DFT results

compound & space group & case & theory & remark & result \\
\hline
arsenic-doped germanium (Fd-3m) with a substitutional dopant concentration of 3.4×10²⁰ cm⁻³ (0.781 at.%) & - & ordered array of charge-neutral dopants, undoped r2SCAN cell parameters, dopant point group -43m & r2SCAN & not checked against measurements & mean As nearest-neighbour bond length 2.503 Å; displacement of the As atom from its ideal lattice site 0.00 Å; average distance from the original host atom to its nearest neighbors before substitution 2.458 Å \\
Si(100)-(2×1) bearing one H and one OH per dimer, with the OH groups lined up along one side of the row & - & etch step (*Si)2(*SiH)Si(OH) + HF(g) + H2O(g) → (*Si)(*SiH)SiF(OH) + *SiH + H2O(g) (HF breaking the Si-Si back bond, with H2O as the proton's relay), 1.18 nm² slab cell & r2SCAN+rVV10 & this method missed its lab check on barriers; a higher saddle may lie on the way & forward activation barrier starting from the adsorbed reactant 1.84 eV; energy of the transition state relative to the isolated reactants 0.36 eV; reverse barrier height referenced to the adsorbed products 1.92 eV \\
amorphous InGaZnO$_4$ with a low mass density of 5.24 g cm⁻³ & - & Ga atom (bonded to 4 O; 3.75 Å from the defect) at interstitial H (charge -1; as H on metal; nearest metals In at 1.9 Å, In at 2.1 Å, Ga at 3.1 Å, Ga at 3.1 Å and Zn at 3.4 Å) & LAK on r2SCAN geometries & such values missed their lab check; a learned potential made the glass; usually not the lowest form at this charge & quadrupole interaction constant C_Q of the ⁷¹Ga nucleus -8.9 MHz \\
clean (111) surface of copper & - & RuO4 adsorbed on a full inhibitor layer of butanoic acid (bound by nPrCOOH → C4H7O2* + ½ H2; 6.1 per nm²), in-plane cell area 1.48 nm² & r2SCAN+rVV10 & it binds more strongly between the inhibitors; the adsorbed precursor is ionized, so this holds only at about one per cell & nearest-neighbour distance from the molecule's Ru to inhibitor H 2.86 Å; height of the precursor Ru atom above the topmost heavy atom of the undisturbed layer 1.5 Å; net Bader charge of the adsorbed molecule -0.46 e \\
the gas-phase dissociative electron attachment e⁻ + ZnCl(OiPr) → ZnCl + OiPr⁻ & - & - & CCSD(T)//ωB97X-D3(BJ) & not checked against measurements & minimum energy thermochemically required for the reaction at 0 K 2.05 eV \\
cobalt & #194 & (0001) cleavage with Sn replacing Co atoms at the fracture plane, 1 Sn per 4 primitive in-plane unit cells (planar density 4.78 × 10¹⁴ cm⁻²), electrically neutral cell, fracture plane between layers initially 1.98 Å apart & r2SCAN+rVV10 on rescaled PBEsol geometries & not checked against measurements & change in the work of rigid separation from the pure host value, per tin atom -1.54 eV; ideal cleavage strength (rigid separation, estimated at the opening where the PBEsol stress peaks) 27.4 GPa; peak traction change Δσ$_{max}$/σ$_{max}$,0 relative to the pure crystal (estimated at the PBEsol peak opening) -25.6 % \\
Si nitride Si-N scission by NH$_3$ (Si(NH$_2$)$_3$-NHSiH$_3$ cluster, aqueous phase) & - & extra explicit waters: 3, etchant: 1 M, mechanism: associative & PBE0-D3(BJ)/SMD//B3LYP-D4 & this method missed its lab check; ωB97M-V's Si-N barriers are far below those from measured etch rates & Gibbs free energy barrier at 25 °C (largest rise from the reactants or any preceding minimum) 98.1 kJ/mol; log10 of the Eyring rate constant per bond (s⁻¹) at 25 °C and 1 M etchant -4.4 \\
HO$_2$⁻ oxidation of the silicon–hydrogen bond of Si(OH)$_2$F-H in aqueous medium & - & multistep oxidation in 1 M etchant with 3 extra explicit solvent waters & ωB97M-V/SMD//B3LYP-D4 & this method missed its lab check; probably too high, as this functional overestimates saddles with a long O-O bond & Gibbs free energy barrier at 25 °C (largest rise from the reactants or any preceding minimum) 70.2 kJ/mol; log10 of the Eyring rate constant per bond (s⁻¹) at 25 °C and 1 M etchant 0.5; per-bond log_10(k$_{TST}$/L mol⁻¹ s⁻¹) at 25 °C in the dilute limit 5.1 \\